Computed values

When indium replacing cadmium in stannite-type Cu2CdSnTe4 is calculated with r2SCAN+rVV10 with HSE06 band edges, the (0/+1) CTL above the VBM is 0.69 eV and the (0/+1) CTL below the CBM is 0.02 eV.
We ran r2SCAN on the (110) surface of YPt2 in Fd-3m (ending in Pt over YPt and, on the other side, ending in YPt over Pt) and found that its average surface energy is 1.60 J m⁻² and its tensile surface stress averaged over both faces and all in-plane directions is 0.2 N/m.
We ran HSE06 on MgGa2SnAs4(101) surface in I-42m (outermost layer Sn, subsurface As, from the bulk band edges) and found that its ionisation energy is 5.28 eV.
We ran r2SCAN on Zn2Si2AsP3(11-1) surface in C2 (outermost layer ZnSiAsP, subsurface SiP, from the bulk band edges) and found that its EA is 4.02 eV.
When Mn3Co(011) surface in Immm (outermost layer Mn, subsurface Co) is calculated with r2SCAN, the work function is 3.77 eV.
We ran r2SCAN+rVV10 with HSE06 band edges on phosphorus replacing silicon in SiSeS in C2/m and found that its number of unpaired electrons (q = +1) is 0.00, its number of unpaired electrons (q = 0) is 1 and its number of unpaired electrons (q = -1) is 0.00.
When a complex of interstitial nitrogen and nitrogen replacing carbon in 4H-SiC in P63mc is calculated with HSE06 (remark: N_i can rearrange into a lower defect), the association energy (N_C[+1] + N_i[+1] ⇌ (N_C–N_i)[+2], positive means attraction) is -0.27 eV, the association energy (N_C[+1] + N_i[0] ⇌ (N_C–N_i)[+1], positive means attraction) is 0.24 eV and the association energy (N_C[+1] + N_i[−1] ⇌ (N_C–N_i)[0], positive means attraction) is 1.54 eV.
We ran r2SCAN on a randomly mixed alloy of Sc1.8In0.2Si2O7 in C2/m and found that its mean first-shell distance R for Sc–O pairs is 2.13 Å and its mean first-shell distance R for In–O pairs is 2.17 Å.
When a neutral vacancy on the chlorine sublattice in Te3Cl2 in P21/c (in the chlorine-rich limit, 4e position at fractional coordinates 0.22, 0.51, 0.67) is calculated with r2SCAN+rVV10, the energy of formation is 1.99 eV.
We ran r2SCAN on Sr3IrO6(11-20) surface in R-3 (outermost layer SrO (out of SrO2), subsurface SrO2, 2 O, 2 Ir, 2 O, SrO2, SrO2 and 2 Sr, from the bulk band edges) and found that its EA is 3.31 eV.
When gamma-Bi2MoO6(100) surface (outermost layer O, subsurface a half layer of O, Mo, 2 Bi, a half layer of O and 3 O, from the bulk band edges) is calculated with HSE06, the EA is 3.60 eV.
When the (20-1) surface of Bi6ZnO8(SO4)2 in C2 (ending in Bi over O, from the bulk band edges) is calculated with HSE06, the ionisation energy is 6.06 eV.
When a randomly mixed alloy of Al2.5Co1.5C3 in R-3m is calculated with r2SCAN (remark: One of its two starts of the spins gave no result, and may have been far lower, so its energies are only upper limits), the formation energy is 0.24 eV atom⁻¹.
We ran HSE06 on lanthanum replacing tungsten in 2H-WSe2 (remark: further charges may be stable) and found that its (−1/0) CTL above the VBM is 0.44 eV, its (−1/0) CTL below the CBM is 1.08 eV, its (−2/−1) CTL above the VBM is 0.90 eV and its (−2/−1) CTL below the CBM is 0.62 eV.
We ran r2SCAN on Na2LiGaAs2(110) surface in Cmce (outermost layer Na, subsurface As and Li) and found that its depth of empty surface states below the conduction band minimum is 0.14 eV and its isotropic part of the surface stress tensor (positive for tension) is 0.1 N/m.
When Ni2TiAl(110) surface in Fm-3m (outermost layer Ni2TiAl, subsurface Ni2TiAl) is calculated with r2SCAN, the surface energy σ is 1.98 J m⁻².
We ran r2SCAN on a complex of lanthanum replacing zirconium and fluorine replacing oxygen in zircon (ZrSiO4) and found that its ΔE relative to the closest pair (lowest found, q = 0, d = 4.06 Å) is 0.39 eV, its ΔE relative to the closest pair (lowest found, q = 0, d = 4.25 Å) is 0.31 eV, its ΔE relative to the closest pair (lowest found, q = 0, d = 4.37 Å) is 0.38 eV, its ΔE relative to the closest pair (lowest found, q = 0, d = 4.55 Å) is 0.17 eV and its ΔE relative to the closest pair (lowest found, q = 0, d = 4.91 Å) is 0.32 eV.
We ran DD-RSH-CAM on magnesium replacing yttrium in YCuW2O8 in P-1 (remark: further charges may be stable) and found that its (−1/0) CTL above the VBM is 2.25 eV and its (−1/0) CTL below the CBM is 1.22 eV.
We ran r2SCAN+U on BaCoO2(01-11) surface in P3121 (outermost layer a half layer of O, subsurface a half layer of Ba, a half layer of O and Co) and found that its position of filled surface states above the valence band edge is 0.20 eV and its isotropic part of the surface stress tensor (positive for tension) is 0.6 N/m.
When magnesium replacing yttrium in 2H delafossite YCuO2 is calculated with r2SCAN with HSE06 band edges (remark: further charges may be stable), the zero-phonon line (ZPL) for electron capture at q = 0 is 3.23 eV, the relaxation energy for electron capture in charge state 0 is 0.56 eV, the average phonon energy ⟨ħω⟩ for electron trapping at a defect of charge 0 is 58 meV, the lower-bound Huang-Rhys factor for capture of an electron by the defect with charge 0 is 9.8, the classical energy barrier to non-radiative electron capture by the defect in charge state 0 is 3.15 eV and the emission maximum assuming radiative electron capture by a center of charge 0 is 2.66 eV.
We ran r2SCAN+rVV10 on Ba4Cr2US9(11-20) surface in P321 (outermost layer 3 Ba, subsurface Ba2S5, from the bulk band edges) and found that its EA is 2.82 eV.
When huntite-type YGa3(BO3)4(11-23) surface (outermost layer O, subsurface 2 O, from the bulk band edges) is calculated with HSE06, the ionisation energy is 8.39 eV.
We ran r2SCAN+U+rVV10 on TlMo2O2Cl7 in Pmmn and found that its energy of exfoliation is 15.0 meV/Å^2, its E_exf per atom is 41 meV atom⁻¹ and its single-layer ionisation potential is 7.36 eV.
When TmWO4Cl(010) surface in P-1 (outermost layer Cl, subsurface O) is calculated with r2SCAN, the outward displacement of the outermost Cl atoms relative to the slab centre is 0.18 Å.
We ran r2SCAN on the (10-11) surface of SrRhTeO6 in P312 (ending in 2 O over Rh and, on the other side, ending in O over O and Te) and found that its average surface energy is 0.88 J m⁻² and its tensile surface stress averaged over both faces and all in-plane directions is 0.1 N/m.
We ran CCSD(T) embedded in RPA+ on migration of the oxygen interstitial in orthorhombic YF3 (neutral) (remark: In earlier runs, with structures that HSE06 relaxed itself, its barrier was 0.74 eV, so r2SCAN's may not suit this or the later methods; this method missed its lab check) and found that its E_mig for diffusion in three dimensions is 0.94 eV.
We ran r2SCAN on NiPd2(101) surface in I4/mmm (outermost layer a half layer of Ni, subsurface Pd) and found that its work function is 4.61 eV.
When Sb in dilute solid solution in hexagonal MoP is calculated with r2SCAN (remark: it replaces P), the E_sol at the solubility limit is 1.58 eV and the relaxation volume ΔV_rel is 10.7 Å³ per solute atom.
We ran r2SCAN on the (0001) face of thallium molybdenum purple bronze (TlMo6O17) (outermost layer a half layer of Tl, subsurface O) and found that its work function is 4.72 eV.
We ran HSE06 on a complex of a vacancy on the oxygen sublattice and hafnium replacing germanium in alpha-quartz GeO2 in P3121 and found that its metastable (+1/+2) CTL above the VBM is 3.66 eV, its metastable (+1/+2) CTL below the CBM is 1.81 eV, its metastable (0/+1) CTL above the VBM is 2.93 eV and its metastable (0/+1) CTL below the CBM is 2.54 eV.
When Mo in dilute solid solution in anti-rutile Ti2N is calculated with r2SCAN (remark: it replaces Ti), the E_sol at the solubility limit is 1.05 eV and the relaxation volume ΔV_rel is -0.5 Å³ per solute atom.
When B20 PdAl(100) surface (outermost layer PdAl, subsurface PdAl) is calculated with r2SCAN, the surface energy σ is 1.52 J m⁻².